Computed values

At the r²SCAN level, Pb<sub>3</sub>CdSnTe<sub>5</sub> in R3m (R3m order with 21% unlike pairs) shows a configurational energy relative to the ordered R3m structure containing 29% unlike pairs of 1.060 meV per atom.